DFT results

r2SCAN predicts that calcium palladium hydride (Ca$_{2}$PdH$_{4}$) in I4/mmm has a harmonic average of the effective mass of holes over crystal directions of 0.791 m_e.